First-principles data

Task: estimate the rVV10 result for Al$_4$Ga$_4$TeSe$_7$ in P3m1.
Answer: cell volume per atom 26 Å³/atom

Q: What does TM give for MgMnCo2 in P4/mmm?
A: The cell volume per atom is 12 Å³/atom.

Q: What does r²SCAN give for NbTa$_2$N$_3$ in Amm2?
A: The cell volume per atom is 11 Å³/atom.

Task: estimate the r2SCAN+D3(BJ) result for CsMgAgSe2 in Cmme.
Answer: cell volume per atom 30 Å³/atom

Task: estimate the SOGGA result for CoNbP in P$\bar{6}$2m.
Answer: cell volume per atom 12 Å³/atom

Q: What does HSE12 give for Ga$_3$N$_2$As in Imm2?
A: The cell volume per atom is 14 Å³/atom.

Task: estimate the PET-OMAD-S (machine-learned potential) result for AlSc$_3$N$_4$ in Pm$\bar{3}$m.
Answer: cell volume per atom 11 Å³/atom

Task: estimate the r²SCAN result for ZnNiRhCa$_2$ in Cm.
Answer: cell volume per atom 19 Å³/atom

Task: estimate the TM result for ScY$_2$Si$_6$ in P6/mmm.
Answer: cell volume per atom 18 Å³/atom

Task: estimate the r²SCAN result for Al$_4$InPAs$_4$ in R3m.
Answer: cell volume per atom 23 Å³/atom

Task: estimate the optB88-vdW result for Zn$_3$AuPt$_2$ in P4/mmm.
Answer: cell volume per atom 15 Å³/atom

Q: What does r²SCAN give for Co$_2$CdP$_2$ in I4/mmm ((100)-plane biaxial strain: -0.75%)?
A: The cell volume per atom is 13 Å³/atom.